DFT results

otherwise hydrogen-terminated Si(110) surface, band of the Si-H stretch of SiH bonded to Si (one mode per cell) at the reacting site after the step SiH2Cl* → SiH* + HCl(g) (at two bonded surface atoms (Si-SiH2Cl and Si-H)), lateral cell size 1.3 nm² by rev-vdW-DF2 (remark: the product may have lower forms) => average bond length for the stretching mode 1.539 Å
decomposition of surface-bound Mo(CH₃C(O)CHC(CH₂)O) to adsorbed Mo and adsorbed CH₃C(O)CHC(CH₂)O on molybdenum (111) by harmonic transition-state theory on optB88-vdW//rev-vdW-DF2 (remark: the same calculation in rev-vdW-DF2 missed its lab check on barriers; the barrier may be far too high, as the path may not begin at the reactant's lowest pose) => log10 of the forward rate constant in s⁻¹ at 200 °C 9.5, log10 of the forward rate constant in s⁻¹ at 300 °C 10.2, log10 of the forward rate constant in s⁻¹ at 400 °C 10.7, lg(k_rev/s⁻¹) at 300 °C, site-normalised, unit coverages 10.3
O-vacancy defect in a-In-Ga-Zn-O of metal composition In:Ga:Zn = 1:4:1 (atomic), sample #7, 174 atoms by DD-PBE0 + transition-state theory with r²SCAN prefactors (remark: a learned potential made the glass; not checked against measurements) => log D (base 10, D in cm²/s) for the +2 charge state at 100 °C -24.6, log D (base 10, D in cm²/s) for the +2 charge state at 200 °C -19.9, log D (base 10, D in cm²/s) for the +2 charge state at 300 °C -16.9, log D (base 10, D in cm²/s) for the +2 charge state at 400 °C -14.8
BCl₃(ads) → BCl₂(ads) + Cl(ads) on the Co(0001) surface by RPBE//rev-vdW-DF2 (remark: not checked against measurements) => reaction energy for separately adsorbed reactants and products -0.53 eV
a 3-atom Ag cluster on graphene, lowest form found, unreacted with the surface by r²SCAN+rVV10 (remark: this method missed its lab check) => energy per atom to break the cluster up completely into isolated adatoms on the surface 1.01 eV, reaction energy for cluster(N) → cluster(N−1) + isolated adatom, all adsorbed 1.26 eV, excess energy per atom relative to the bulk metal 1.88 eV, cohesive energy per atom of the adsorbed cluster, including its bonding to the surface, vs. free atoms (positive = bound) 1.29 eV
non-crystalline In–Ga–Zn oxide with [In]:[Ga]:[Zn] = 1:3:2, O atom (bonded to 1 In, 1 Ga and 1 Zn at 1.86 to 2.32 Å), defect-free, melt-quenched sample 2 by r²SCAN with semicore states (remark: such values missed their lab check; a learned potential made the glass) => ¹⁷O QCC (C_Q) -2.56 MHz
electron-impact fragmentation of AlHF gas into the cation AlF⁺ and the atomic anion H⁻ by ωB97M-V//ωB97X-D3(BJ) (remark: not checked against measurements) => thermodynamic energy threshold E_thr at 0 K 10.22 eV
amorphous In-Ga-O with In:Ga = 1:1, In atom (bonded to 6 O at 2.10 to 2.36 Å) (the lower in coupling of 2 such), defect-free, melt-quenched sample 3 by r²SCAN with semicore states (remark: such values missed their lab check, which had only other elements; a learned potential made the glass) => quadrupole coupling constant C_Q of ¹¹⁵In 74 MHz
a-SiO₂ on a-InGaZnO₄, O atom (bonded to 1 Ga at 1.83 Å, 1 Zn at 2.03 Å and 1 In at 2.15 Å; 2.7 Å from the defect's centre; 3.9 Å into the amorphous InGaZnO4 from the interface) at an O vacancy with added H (charge +3; 1.8 Å into the amorphous InGaZnO4 from the interface) in a stack by HSE06 ΔSCF (remark: atoms' shifts narrowly missed their lab check; one small model of the interface; includes a wider rearrangement of the stack; atoms move off their sites; the passivant doesn't stay bonded at the defect) => change in the same atom's O 1s binding energy on introducing the defect 0.55 eV
zinc blende gallium(III) arsenide, H interstitial (Hᵢ), charge state -1 by HSE06 (partly with r²SCAN force constants) + T-matrix (remark: not checked against measurements; the defect's scattering is probably a little low; a weak resonance can come from the cell's size; from a small supercell, whose images affect the defect strongly) => ν_res for phonon scattering 1.7 THz
gaseous HfCpH2, name: (cyclopentadienyl)dihydridohafnium by ωB97X-D3(BJ) => Hirshfeld charge of the hafnium atom 0.46 e, charge on the Cp moiety from Hirshfeld population analysis -0.03 e, lowest Hirshfeld charge on a terminal H atom bonded to the central Hf -0.22 e, highest net Hirshfeld charge among H atoms bonded only to the central Hf -0.21 e, Hirshfeld spin density on Hf 0.84, Hirshfeld spin population on the Cp ligand 0.14
gaseous MoH4, name: molybdenum tetrahydride by B2GP-PLYP-D3(BJ)//ωB97X-D3(BJ) (remark: not checked against measurements) => vertical IP 9.41 eV, first adiabatic ionization energy (cation relaxes to a rearranged structure) 7.88 eV, VEA 0.56 eV, adiabatic electron affinity Eea 1.17 eV, vertical detachment energy (VDE) of the anion 1.65 eV
amorphous MoO₃ with 4.1 × 10¹⁴ OH/cm² (model of Mo native oxide), reaction Ru(tmm)(CO)3 → Ru(tmm)(CO)2* + CO (Ru(tmm)(CO)3 = tricarbonyl(trimethylenemethane)ruthenium) at a full inhibitor layer of 3-hexyne (bound by hexyne + H* → C6H11*; 2.7 per nm²), less one molecule per cell,, supercell area 1.46 nm², p_gas = 10 Pa by transition-state theory on HSE06-D3(BJ)//r²SCAN+rVV10 (remark: not checked against measurements; an unconfirmed saddle; one patch of a glass that a learned potential made; with estimated vibrations) => log10(r_net / s⁻¹) per site at 150 °C, competing reactions neglected -15.5, log10(r_net / s⁻¹) per site at 250 °C, competing reactions neglected -12.6, log10(r_net / s⁻¹) per site at 350 °C, competing reactions neglected -10.6
Σ41 (540)[001] symmetric tilt grain boundary in CsCl-type RuAl by r2SCAN (remark: a lower structure may exist; may depend on the cell's size) => smallest distance between two Al atoms 2.71 Å, min. Al-Ru interatomic distance, d_min 2.42 Å, smallest distance between two Ru atoms 2.35 Å
Si–Si bond rupture in aqueous medium with F⁻ as the etching species (silicon represented by the cluster Si(OH)₃–SiH₃), 1 further explicit water, etchant at 1 mol/L, associative path by r²SCAN-D4/SMD//B3LYP-D4 (remark: this method missed its lab check; with so few waters the separated reactants lie too high, so the etchant seems too reactive) => relative Gibbs energy of the pre-reactive complex (25 °C, separated reactants as zero) -24.0 kJ/mol, Gibbs free energy change at 25 °C from the separated reactants to transition state 1 (Si-F bond-forming step) -0.7 kJ/mol, ΔG(INT) vs. separated reactants (adduct, 25 °C) -15.4 kJ/mol, Gibbs free energy of TS2 (Si–Si cleavage and H transfer) relative to the separated reactants at 25 °C -3.3 kJ/mol, ΔG of the product complex vs. separated reactants (25 °C) -113.1 kJ/mol
dissociative electron attachment to gas-phase FeH₂(CO)₄ yielding H⁻ and FeH(CO)₄ by ωB97M-V//ωB97X-D3(BJ) (remark: not checked against measurements) => thermodynamic energy threshold E_thr at 0 K 2.00 eV